Simulation summary

When the gas-phase dissociative ionization e⁻ + GaH2Br → GaH2 + Br⁺ + 2 e⁻ is calculated with CCSD(T)//ωB97X-D3(BJ) (remark: not checked against measurements), the reaction threshold energy from thermochemistry at 0 K is 15.64 eV.